Relaxed structures from a DFT study of a free-standing (111) film of 5 cation layers cut from polar orthorhombic (Pca21) Hf0.5Zr0.5O2; polar axis c, Hf and Zr in alternate planes, 1×2 cell, with 1 × (OH⁻ added on the positive face and H⁺ added on the negative face) per 91 Å² cell

They can include metastable forms, forms that only their symmetry keeps from distorting, and reference structures, such as a clean host or a free molecule. Many lattices were held, and may come from another functional. Learned potentials proposed many of the starting structures, and made any amorphous part.

A film (2 H, 20 Hf, 81 O and 20 Zr atoms), relaxed in r2SCAN+rVV10:
123
Lattice="7.1419 0 0 7.0829 12.7104 0 0 0 30" pbc="T T F"
H 9.279 11.646 7.007
O 9.257 10.925 7.645
O 0.788 0.344 8.113
O 4.57 6.402 8.122
O 8.679 5.738 8.232
O 12.238 12.114 8.164
O 3.621 2.611 8.348
O 7.172 8.838 8.333
O 6.851 2.697 8.824
Zr 7.151 11.277 8.811
O 10.454 8.862 8.946
Zr 3.491 4.925 8.956
Hf 5.237 1.31 9.087
Zr 1.83 1.726 9.078
Hf 8.726 7.699 9.132
Zr 5.368 8.023 9.079
Hf 10.721 10.984 9.177
Hf 7.248 4.642 9.384
O 3.367 0.309 9.703
O 6.919 6.657 9.823
O 12.605 10.103 9.811
O 9.026 3.736 9.941
O 5.177 4.538 10.006
O 8.617 10.982 10.115
O 6.424 0.102 10.292
O 9.989 6.415 10.312
O 4.675 2.054 10.972
O 8.229 8.426 11.005
O 1.578 1.449 11.106
O 5.114 7.828 11.112
O 10.776 10.977 11.353
O 7.245 4.618 11.452
Zr 3.492 0.457 11.878
Zr 5.337 3.698 11.998
Zr 7.02 6.86 11.964
Hf 12.354 9.755 12.045
Zr 8.896 10.086 12.007
Hf 8.835 3.35 12.123
Hf 7.165 0.25 12.184
O 3.36 4.508 12.163
Hf 10.718 6.633 12.208
O 6.882 10.873 12.201
O 6.961 2.3 12.702
O 10.503 8.675 12.697
O 5.428 5.79 12.816
O 8.992 12.153 12.83
O 5.175 0.184 12.928
O 8.737 6.54 12.938
O 2.922 2.049 13.196
O 6.429 8.438 13.202
O 8.226 4.073 13.987
O 11.741 10.453 13.954
O 5.151 3.474 14.079
O 8.685 9.84 14.087
O 7.232 0.278 14.394
O 10.789 6.639 14.393
Zr 7.028 2.483 14.872
Zr 10.58 8.857 14.865
Hf 5.233 5.381 15.033
Zr 8.926 5.735 14.965
O 6.915 6.524 15.05
Hf 8.768 11.746 15.039
Zr 12.454 12.08 14.967
O 3.371 0.168 15.093
Hf 3.59 2.271 15.143
Hf 7.138 8.646 15.14
O 3.366 4.313 15.645
O 6.903 10.677 15.66
O 5.429 1.456 15.777
O 8.974 7.808 15.757
O 1.607 2.165 15.867
O 5.157 8.535 15.854
O 6.458 4.091 16.169
O 10.01 10.452 16.168
O 4.639 6.063 16.924
O 8.184 12.42 16.941
O 8.722 5.498 17.038
O 12.266 11.862 17.059
O 3.643 2.304 17.34
O 7.206 8.671 17.331
Zr 3.445 4.5 17.792
Zr 6.985 10.853 17.818
Zr 1.785 1.367 17.905
Zr 5.346 7.726 17.888
Hf 5.224 1.074 18.034
O 6.929 2.186 18.018
Hf 8.77 7.415 18.027
O 10.469 8.531 17.985
Hf 7.149 4.341 18.096
Hf 10.696 10.655 18.102
O 6.913 6.35 18.59
O 10.455 12.681 18.614
O 8.98 3.471 18.715
O 12.526 9.814 18.718
O 5.166 4.149 18.818
O 8.719 10.51 18.839
O 10.027 6.073 19.122
O 13.593 12.481 19.123
O 4.615 1.749 19.911
O 5.061 7.51 19.912
O 8.213 8.107 19.888
O 1.593 1.195 19.98
O 7.217 4.356 20.29
O 10.761 10.711 20.329
Zr 3.467 0.114 20.839
Hf 8.711 3.03 20.824
Zr 5.336 3.502 20.797
Zr 8.85 9.845 20.831
Zr 6.992 6.601 20.94
Hf 12.301 9.279 20.887
O 3.294 4.1 21.03
Hf 10.562 6.349 21.042
O 6.829 10.541 20.951
Hf 14.11 12.703 21.045
O 6.879 2.156 21.549
O 5.261 5.5 21.604
O 10.434 8.478 21.563
O 8.818 11.864 21.615
O 8.733 6.115 21.791
O 12.255 12.548 21.803
O 6.38 8.149 22.014
O 2.707 1.724 22.16
H 3.118 1.963 22.993

A film (2 H, 20 Hf, 81 O and 20 Zr atoms), relaxed in r2SCAN+rVV10:
123
Lattice="7.1419 0 0 7.0829 12.7104 0 0 0 30.1" pbc="T T F"
H 8.669 3.839 7.018
O 8.106 3.383 7.652
O 0.916 0.142 8.249
O 4.633 6.417 8.163
O 8.797 5.887 8.29
O 12.205 12.083 8.313
O 7.133 8.874 8.421
O 3.654 2.604 8.462
O 10.468 8.966 8.843
Zr 1.731 1.794 9.063
Zr 3.508 4.98 9.054
Zr 5.388 7.987 9.146
Zr 6.978 11.344 9.103
Hf 8.744 7.758 9.195
Hf 5.104 1.37 9.27
Hf 7.317 4.584 9.326
O 6.779 2.53 9.401
Hf 10.799 10.976 9.442
O 6.974 6.626 9.843
O 3.344 0.297 9.867
O 5.211 4.563 10.045
O 12.566 10.065 10.014
O 8.739 10.819 9.999
O 9.088 3.818 10.072
O 6.362 0.033 10.45
O 10.072 6.525 10.377
O 4.585 2.087 11.14
O 8.232 8.422 11.094
O 1.556 1.478 11.174
O 5.165 7.801 11.201
O 7.266 4.645 11.501
O 10.784 10.982 11.515
Zr 3.458 0.501 12.018
Zr 7.057 6.814 11.99
Zr 5.393 3.738 12.05
Zr 8.893 10.077 12.094
Hf 8.841 3.378 12.176
O 3.39 4.531 12.244
Hf 12.394 9.71 12.194
O 6.923 10.868 12.214
Hf 7.172 0.303 12.307
Hf 10.748 6.628 12.306
O 6.959 2.33 12.789
O 10.523 8.674 12.787
O 5.467 5.794 12.915
O 8.965 12.151 12.905
O 5.18 0.197 13.037
O 8.758 6.542 13.017
O 2.855 2.06 13.32
O 6.47 8.422 13.292
O 8.214 4.1 14.069
O 11.785 10.44 14.065
O 5.15 3.477 14.152
O 8.704 9.844 14.167
O 7.246 0.29 14.485
O 10.806 6.646 14.487
Zr 7.037 2.507 14.957
Zr 8.931 5.74 15.047
Zr 10.59 8.854 14.964
Hf 5.245 5.379 15.118
Hf 8.777 11.746 15.136
Zr 12.463 12.096 15.062
O 3.376 0.171 15.167
Hf 3.597 2.285 15.232
O 6.924 6.527 15.169
Hf 7.148 8.641 15.233
O 3.374 4.32 15.732
O 6.919 10.68 15.748
O 8.985 7.814 15.847
O 5.439 1.464 15.868
O 5.168 8.537 15.949
O 1.61 2.182 15.966
O 6.456 4.09 16.262
O 10.018 10.455 16.258
O 4.646 6.066 17.016
O 8.194 12.424 17.03
O 8.73 5.499 17.128
O 12.273 11.866 17.149
O 3.65 2.308 17.428
O 7.216 8.674 17.426
Zr 3.454 4.506 17.878
Zr 6.993 10.854 17.908
Zr 1.793 1.375 17.996
Zr 5.355 7.725 17.979
Hf 5.232 1.079 18.125
O 6.937 2.191 18.115
Hf 8.778 7.415 18.12
O 10.476 8.534 18.074
Hf 7.158 4.344 18.188
Hf 10.704 10.658 18.196
O 6.921 6.352 18.684
O 10.463 12.685 18.704
O 8.991 3.475 18.81
O 12.533 9.817 18.808
O 5.173 4.151 18.91
O 8.727 10.513 18.929
O 10.035 6.074 19.215
O 13.601 12.483 19.212
O 4.621 1.752 20.002
O 5.069 7.514 20.003
O 8.222 8.108 19.98
O 1.6 1.198 20.072
O 7.225 4.357 20.38
O 10.768 10.712 20.42
Zr 3.473 0.116 20.93
Hf 8.718 3.033 20.917
Zr 5.344 3.504 20.887
Zr 8.856 9.846 20.922
Zr 6.998 6.603 21.035
Hf 12.308 9.281 20.979
O 6.837 10.542 21.04
O 3.302 4.101 21.132
Hf 10.569 6.35 21.135
Hf 14.117 12.706 21.134
O 6.886 2.159 21.643
O 5.269 5.503 21.694
O 10.441 8.479 21.656
O 8.824 11.866 21.704
O 8.74 6.117 21.883
O 12.262 12.549 21.891
O 6.386 8.153 22.108
O 2.712 1.723 22.253
H 3.129 1.966 23.082
